Simulation summary

Compound, Case, Theory, Result
In + Au system (two neutral atoms in free space), "different orbitals for different spins, lowest state found", scalar-relativistic r2SCAN, net number of unpaired spins (1 Å apart) 2; net number of unpaired spins (1.1 Å apart) 2; net number of unpaired spins (1.2 Å apart) 2; net number of unpaired spins (1.3 Å apart) 2; net number of unpaired spins (1.4 Å apart) 2; net number of unpaired spins (1.5 Å apart) 0.00
an isolated pair of neutral C and Ca atoms, "lowest electronic state found, spin-unrestricted", scalar-relativistic r2SCAN, net number of unpaired spins (1.2 Å apart) 0.00; net number of unpaired spins (1.3 Å apart) 0.00; net number of unpaired spins (1.4 Å apart) 0.00; net number of unpaired spins (1.5 Å apart) 0.00; net number of unpaired spins (1.6 Å apart) 0.00; net number of unpaired spins (1.8 Å apart) 2